DFT results

Calculations on the (311) Ca2Rh6B surface (No. 225) with GGA-PBEsol yield an E_surf of 1.92 J m⁻².
Calculations on the (0001) Ta2AlB6 surface (No. 191) with r²SCAN (remark: on (0001), nearest to Al) yield a transition-state energy ETS for dissociative adsorption of H2O (r²SCAN) of -0.05 eV.
Calculations on KSi3P2 (C2/m) with r2SCAN+rVV10 yield a magnetic moment of 0.00 μB/atom.
With r²SCAN, we obtain for the (110) surface plane of Y3BO6 (yttrium oxyborate) (No. 62) an E_surf of 1.16 J m⁻².
With r²SCAN, we obtain for the (103) MgCd2BeS4 surface (No. 82) an E_surf of 0.68 J m⁻².
Calculations on Ag3VSe4 (No. 215) with r²SCAN yield a mass density of 4.90 g/cc, a formation energy ΔEcp relative to the most competing phases of 6 meV/atom and a cohesive energy Ec of 3.32 eV per atom.
Calculations on Mn2Fe(CN)6 (manganese ferrocyanide) (No. 162) with r²SCAN yield a magnetic moment of 0.00 μB/atom.
With DFT-LDA, we obtain for the (010) MAB phase Mo2AlB2 surface a work function Φ of 4.33 eV.